Calculated properties

According to CHGNet 0.3.0 (machine-learned potential), half-Heusler BiPtLu has a lowest zone-center optical phonon frequency (negative if imaginary) of 74.81 cm⁻¹.

At the PBE+U level, FeVRb2F8 [P2/c] shows a ΔH_f of -3.0 eV per atom.

At the PET-OMat-S (machine-learned potential) level, AlCu7Ag8 [P3m1] shows a bulk elastic modulus of 104 GPa.

According to GFN1-xTB (tight binding), a two-dimensional (2D) nanosheet of PtSe2 (biaxial strain ε_∥ = -1%) (remark: without LO-TO splitting) has a highest Γ-point phonon frequency of 221 cm⁻¹.